Formula & Space group & Functional & Density [g/cm³] & Mean distance to the nearest neighbour [Å] & Lattice constant a [Å] & Lattice constant b [Å] & Lattice constant c [Å] & Mean distance from the Zn site to its 4 nearest neighbours [Å] \\
\hline
triclinic ZnGaAlSeS2Te & P1 & r²SCAN & 4.229 & 2.356 & 5.565 & 5.648 & 6.567 & 2.464 \\